Calculated properties

r2SCAN+D3(BJ)-ATM predicts that Lu replacing Sc (next to 2 Cu and 10 Si) in Sc2CuSi3 in Fmmm (site fraction 1/12) has a substitution energy of -0.1 eV.

r2SCAN meta-GGA predicts that the (11-20) surface of Co2Ni7 in P-31m (8.5 Å film) has a density of states within about 0.2 eV of the Fermi level of 0.937 states/eV per atom, a spin polarisation near the Fermi level of -73.76 % and a largest spin moment on one atom of 2.050 μB.

DFT-LDA gives As replacing P in BaMnFeP2 in I-4m2 (site fraction 1/10) a density of states within about 0.4 eV of the Fermi level of 0.899 states/eV per atom, a spin polarisation near the Fermi level of -29.18 %, a net spin moment of the cell of 5.023 μB and a largest spin moment on one atom of 0.801 μB.

r2SCAN+SOC gives RbLiHgF6 in P312 a density of states within about 0.4 eV of the Fermi level of 0.608 states/eV per atom.